Simulation summary

## Cl substituting for Ir at the metastable form of the coincidence interface of IrAl(110) with O-terminated α-quartz SiO2(0001), most stable site, one solute atom per 1.27 nm², matched at 10:6 surface cells, rotated by 0°, SiO2 strained by 1.4% and -0.6%
r2SCAN meta-GGA results
remark: an idealized interface, with no sites tried inside the SiO2; the partner has distorted; the clean interface may be only metastable; the host has moments that may be an artifact
minimum Cl-Ir distance from the solute: 2.39 Å
minimum Cl-O distance from the solute: 3.03 Å
minimum Cl-Al distance from the solute: 3.24 Å
minimum Cl-Si distance from the solute: 3.30 Å
Bader partial charge of the Cl impurity atom: -0.45 e
Cl solute Voronoi volume: 21.2 Å3